First-principles data

| formula | symmetry | functional | calculated band gap [eV] |
|---|---|---|---|
| Hf₄N₄At₃Br | Fmm2 | DD-PBE0 | 2.21 |